Simulation summary

Q: What does DFT-PBEsol give for AgAsO3 (space group No. 12) (remark: doubtful: the gap is so narrow that the bands may be inverted)?
A: The average electron effective mass is 0.23 mₑ.

Task: estimate the DFT-HSE06 result for ordered MgS0.75Te0.25 (space group No. 115).
Answer: threshold energy for strong absorption (10 per micrometer) 4.871 eV, reflectivity at 589 nm 12.91 %, n(589 nm) 2.121, extinction coefficient at 589 nm 0.000, n(193 nm) 2.709 and extinction coefficient at 193 nm 1.470